At the rev-vdW-DF2 level, a single Zn_N substitution 4.3 Å below the (100) surface of TiN shows a height of Zn relative to the top atomic plane of the clean surface of -4.22 Å, a shift of Zn from its lattice site of 0.08 Å, a nearest-neighbor Zn–Ti distance of 2.29 Å, a net Bader charge of Zn of -0.86 e and a maximum host-atom displacement of 0.30 Å.